Simulation summary

Compound & Space group & Method & Result \\
\hline
Na2Bi2US6 & C2/m & r²SCAN+rVV10 & electron effective mass at 8° from the a axis 10 m0; effective mass of electrons along the crystallographic b axis 14 m0; electron m* at 8° relative to the a–b plane normal 29 m0 \\
(NO)(BrOF4) & Pnma & r²SCAN+rVV10 & effective mass of electrons along the crystallographic b axis 4.8 m0; m$_e$* along c 12 m0 \\
ErPm$_2$Rb$_3$S$_6$ & #12 & r²SCAN+rVV10 & effective mass of electrons along the crystallographic b axis 0.50 m0; effective mass of electrons along the crystallographic a axis 0.51 m0; electron effective mass perpendicular to the ab plane 0.69 m0 \\
CaO$_2$H$_2$ & #15 & DFT-r2SCAN & effective electron mass at 3° to the c direction 0.47 m0; effective mass of electrons along the crystallographic b axis 0.51 m0; effective mass of conduction electrons along a direction inclined 3° to the reciprocal lattice vector a* 0.53 m0 \\
C$_{24}$H$_{32}$N$_{10}$O$_{10}$Zn & #2 & r²SCAN+rVV10 & electron m* at 4° relative to [01$\bar{1}$] 11 m0; effective mass of conduction electrons along a direction inclined 3° to the reciprocal lattice vector a* 22 m0; electron m* at 7° relative to [011] 31 m0 \\
CuGd$_2$RbSe$_4$ & #63 & r²SCAN+rVV10 & effective mass of electrons along the crystallographic a axis 0.34 m0; effective mass of electrons along the crystallographic b axis 1.2 m0; m$_e$* along c 3.0 m0 \\
SrMg$_3$P$_4$O$_{14}$ & #14 & DFT-r2SCAN & electron m* at 12° relative to [101] 0.51 m0; electron effective mass perpendicular to that direction 0.49 m0 \\
K7SrY2B15O30 & R32 & DFT-r2SCAN & m$_n$* parallel to the (001) plane 0.65 m0; m$_e$* along c 0.62 m0 \\